monoclinic hafnium(IV) oxide, osmium-for-hafnium substitution, charge +1, spin 3/2, about C1 symmetry, nucleus: Os with 6 O at 1.89 to 2.05 Å, part of the defect and with the most spin by DD-PBE0 on HSE06 geometries (remark: transition-metal guests' couplings missed their lab check; the orbital term is left out, and may be large; the isotropic part lacks core polarization) → b(¹⁸⁹Os) (with A∥ = a + 2b) 5.60 MHz